With SOGGA, we obtain for orthorhombic Nb4Ti (Fmmm) a calculated electronic band gap of 0.00 eV.
Calculations on trigonal C5GeSi5Sn (P3m1) (biaxial ε∥ = -0.8%, (0001) plane) with DFT-PBEsol yield a density of states within about 0.4 eV of the Fermi energy of 0.132 states/eV per atom, an E_strain of 2.037 meV/atom and a direction-averaged in-plane stress σip (positive for tension) of -3.263 GPa.
Calculations on bcc F6S (Im-3m) (under 4 GPa pressure) with HSE06+D3 yield a calculated minimum vertical band gap of 9.447 eV.
With DFT-r2SCAN, we obtain for cubic AuCuInZr (F-43m) a room-temperature resistivity of 29.0 μΩ·cm.